Calculated properties

Task: estimate the PBEsol+DMFT result for a neutral vacant S site (Va(S)) (next to 2 In, 1 Mg and 1 V) in Mg₂VIn₃S₈ (R3̄m, no. 166) (calculated in a cell of 28 atoms).
Answer: largest lasting magnetic moment of any d shell in the paramagnetic regime 2.943 Bohr magnetons and largest instantaneous d-electron local moment 3.079 Bohr magnetons

Task: estimate the DFT-PBEsol result for LaY₂Ga₂ (Fmmm, no. 69).
Answer: cell volume per atom 26.3 Å3/atom

Task: estimate the PET-OMat-S (machine-learned potential) result for a neutral Cu-on-Ge antisite (CuGe) (4-fold site) in ordered BaCu₂Sn₀.₅Ge₁.₅ (P4̄m2, no. 115) (30-atom cell, chemical potentials of the pure elements).
Answer: formation energy 0.76 eV

Q: What does DFT (LDA) give for a sheet of ZnAs2F12 (P-1) (2 layers)?
A: The valence band maximum below the vacuum level is 10.57 eV.